compound; symmetry; case; theory; remark; result
P-doped amorphous SiO2 (PSG) with eight Si atoms for every P atom (simulation cell Si₃₂P₄O₇₄); -; reaction P=O + NH3 → P(NH2)-OH of one molecule with one P=O bond, at one 1.46 Å bond picked as typical, with the attacked P bonded to O at 1.46, O at 1.55, O at 1.57 and O at 1.57 Å, and the double bond's O to 1 P; r2SCAN+rVV10; "this method missed its lab check on reaction energies; the glass is a bond-switching model"; energy of the product minus that of the free molecule plus the empty glass 0.49 eV
3R-Ta₂CS₂; -; r2SCAN structure; LAK + Boltzmann transport with a constant mean free path; "not checked against measurements; without dispersion, so weakly bound layers or chains may lie too far apart"; "three-axis average of the transverse orbital MR at a field-mean free path product of 100 T nm 1.5 %; three-axis average of the transverse orbital MR at a field-mean free path product of 1000 T nm 52 %; longitudinal orbital magnetoresistance Δρ/ρ at Bℓ = 100 T nm, averaged over three axes 0.94 %; longitudinal orbital magnetoresistance Δρ/ρ at Bℓ = 1000 T nm, averaged over three axes 26 %"
clean tungsten (110) surface; -; (cyclopentadienyl)tris(dimethylamido)zirconium adsorbed, 1.13 nm² cell; transition-state theory on optB88-vdW//r2SCAN+rVV10; "not checked against measurements; crowded by its periodic images; the adsorbed molecule has a nearly broken bond"; "activation energy of non-dissociative desorption at 250 °C (Arrhenius) 3.47 eV; log10(k_des/s⁻¹) for molecular desorption at 150 °C -19.4; log10(k_des/s⁻¹) for molecular desorption at 250 °C -11.5; log10(k_des/s⁻¹) for molecular desorption at 350 °C -6.2; log10(k_des/s⁻¹) for molecular desorption at 450 °C -2.3"
a single Co adatom on Co(0001) with Au in a quarter of its top layer; -; -; RPBE; the added element's arrangement is assumed; "d(ad–Co), shortest, most stable site 2.31 Å; height h at the preferred adsorption site, above the top atom of the clean surface 1.20 Å; Bader charge at the most stable site 0.18 e; unsigned Hirshfeld spin moment of the adatom in its ground-state adsorption site 2.16 μB"
amorphous oxide with a metal composition of In:Ga:Zn = 4:2:3; -; O atom (neighbours Zn at 2.02 Å (which has 4 O), In at 2.06 Å (6 O), Zn at 2.07 Å (4 O), In at 2.14 Å (5 O)), defect-free, quenched sample 3, rearranged to a lower form, 1 eV broadening, energy scale calibrated to ZnO's measured peak; r2SCAN with a full core hole; "not checked against measurements; a learned potential made the glass"; "oxygen K-edge photoabsorption cross section at peak 1 of 4 0.67 Mb; cross section at the 2nd of 4 maxima in the O K-edge NEXAFS 0.81 Mb; O K-edge XAS peak height (absolute cross section, 3rd of 4 peaks) 0.82 Mb; σ_abs at the 4th of 4 O K-edge maxima 0.41 Mb"
8-formula-unit perovskite SrTiO₃ cell containing 1 Bi and 1 Li in place of Sr atoms; -; lowest arrangement found, stress-free, space group P4mm, pseudocubic axes a ≤ b ≤ c; DFT (PBEsol); not checked against measurements; "cell parameter a 3.874 Å; b 3.874 Å; c 3.961 Å; volume per f.u. 59.44 Å3; average cation–anion–cation bond angle between linked octahedra 167.2 degrees"
θ-Al2O3; C2/m; interstitial Na, in the lowest form on its migration path; r2SCAN meta-GGA; "a rival form or path lies close; not checked against measurements"; "min eig(Pij), elastic dipole tensor, q = +1, EF − E_VBM = 0 (positive for expansion) 3.3 eV; middle eigenvalue of the elastic dipole tensor, charge state +1, EF at the valence band maximum (positive for lattice expansion) 16.3 eV; maximum principal elastic dipole, charge +1, EF − E_VBM = 0 (positive for expansion) 21.5 eV"
zinc-blende InP; F-43m; W on In's site, charge +1, 2 unpaired electrons; HSE06 hybrid DFT; -; "d(W–P) for the 4 closest P atoms 2.38 Å; W–P stretching force constant for the 4 nearest P neighbors 9.4 eV/Å²"
orthorhombic Hf0.5Zr0.5O2 between TiN(111) electrodes with 5.6 more O per nm²; -; "O atom (bonded to 1 B at 1.49 Å, 3 Hf at 2.17 to 2.27 Å and 1 Zr at 2.65 Å; bonded to the added B; 2.6 Å into the orthorhombic Hf0.5Zr0.5O2 from the electrode's outer plane that the polarization points towards) at interstitial B (1.6 Å into the orthorhombic Hf0.5Zr0.5O2 from the electrode's outer plane that the polarization points towards) in a stack"; r2SCAN ΔSCF; "atoms' shifts narrowly missed their lab check; one small model of the interface; the oxide has a head-to-head domain wall; includes a wider rearrangement of the stack; atoms move off their sites; the shift's zero is unsure by a few tenths of an eV"; core-level O 1s binding-energy shift (relative to the mean line 3 to 5.5 Å from the metal in the orthorhombic Hf0.5Zr0.5O2 without the defect) 0.32 eV
In at the Σ3 (111)[1-10] symmetric tilt grain boundary in fcc Cu; -; most stable site, one solute atom per 0.66 nm²; r2SCAN meta-GGA; -; "closest In-Cu separation at the solute atom 2.60 Å; In solute charge from Bader analysis 0.42 e; In solute Voronoi volume 12.6 Å3"
amorphous In-Ga-Zn oxide (In:Ga:Zn = 1:3:2); -; "Ga atom (bonded to 4 O; 3.58 Å from the defect) at an O vacancy holding two H (charge 0; as two H on metals; the missing O was bonded to 2 Ga and 1 Zn; nearest metals Ga at 1.7 Å, Zn at 2.0 Å, Ga at 2.0 Å, Ga at 3.1 Å and In at 3.4 Å)"; r2SCAN meta-GGA; "such values missed their lab check; a learned potential made the glass"; "NQCC C_Q for Ga-71 15.5 MHz; asymmetry ηQ of the quadrupole coupling tensor 0.38"
HfO₂:La,Ta (3.12 and 3.12 cat%, respectively) in the monoclinic P21/c phase; -; stress-free, one quasi-random Hf30LaTaO64 cell; HSE06 hybrid DFT; -; "mean static dielectric constant at fixed strain 17.7; smallest eigenvalue of the static εr tensor at zero strain change 14.8; middle eigenvalue of the static dielectric tensor at fixed strain 18.3; greatest principal value of the static relative permittivity tensor at zero strain change 20.2"
amorphous oxide with a metal composition of In:Ga:Zn = 3:1:2; -; "In atom (bonded to 5 O and 1 H; to 6 O without the defect; 2.10 Å from the defect) at an O vacancy holding one H (charge +1; as H on metal; the missing O was bonded to 2 In, 1 Ga and 1 Zn; nearest metals Zn at 1.8 Å, In at 2.0 Å, In at 2.1 Å, Ga at 2.8 Å and Ga at 3.5 Å)"; r2SCAN meta-GGA; "such values missed their lab check, which had only other elements; a learned potential made the glass"; "¹¹⁵In quadrupolar coupling constant C_Q -200 MHz; asymmetry ηQ of the quadrupole coupling tensor 0.57"
monoclinic HfO2; P21/c; S on O's site, on the O site with 3 Hf neighbours at a mean 2.08 Å, net spin 0 μB at charge +6 and 1 μB at charge +5, in a metastable form at charge +5; DD-r2SCAN; "it has rearranged away from the named sites; the same atoms are lower as another defect; one charge is never the lowest (negative U); an unsure charge correction; such values missed their lab check"; "structural relaxation energy of the q = +6 state from the atomic positions of the q = +5 state 2.85 eV; S (q = +6, from the q = +5 geometry) 45; effective vibrational quantum ħΩ at charge +6 along the generalized coordinate Q between charge states +6 and +5 61 meV; structural relaxation energy of the q = +5 state from the atomic positions of the q = +6 state 1.67 eV; S (q = +5, from the q = +6 geometry) 49; effective vibrational quantum ħΩ at charge +5 along the generalized coordinate Q between charge states +6 and +5 31 meV"
reaction Ir(Me-amd)(CO)2* → Ir(CO)2* + Me-amd* on Ir(111); -; Me-amd: N,N'-dimethylacetamidinate; harmonic transition-state theory on optB88-vdW//rev-vdW-DF2; "the same calculation in rev-vdW-DF2 missed its lab check on barriers; DFT didn't follow the whole path"; "decadic logarithm of the forward rate coefficient in s⁻¹ at 200 °C 6.8; decadic logarithm of the forward rate coefficient in s⁻¹ at 300 °C 7.4; decadic logarithm of the forward rate coefficient in s⁻¹ at 400 °C 7.9; base-10 logarithm of the per-site reverse rate constant in s⁻¹ at 300 °C and unit coverages 7.0; log10 of the reactive sticking coefficient at 300 °C 0.0"
*CH₃CH(CH₂)CH₃ → *CH₃CH(CH)CH₃ + *H on the Al/Co-terminated CoAl(110) facet; -; -; harmonic transition-state theory on RPBE//rev-vdW-DF2; -; "decadic logarithm of the forward rate coefficient in s⁻¹ at 200 °C 10.7; decadic logarithm of the forward rate coefficient in s⁻¹ at 300 °C 11.1; decadic logarithm of the forward rate coefficient in s⁻¹ at 400 °C 11.4; base-10 logarithm of the per-site reverse rate constant in s⁻¹ at 300 °C and unit coverages 6.3"